Simulation summary

According to r²SCAN+rVV10 with HSE06 band edges, Fm-3m Ir2P(111) on I-42d AgGaSe2(110) (remark: this method failed a lab check: a barrier's change between two metals on one substrate) has an electron Schottky barrier of 0.41 eV and a hole Schottky barrier of 0.98 eV.
According to r²SCAN+rVV10 with HSE06 band edges, Pna21 MgGeN2(010) on Pca21 ZrO2(210) has a valence band offset E_v(MgGeN2) − E_v(ZrO2) of 1.50 eV and a conduction band offset E_c(MgGeN2) − E_c(ZrO2) of 0.16 eV.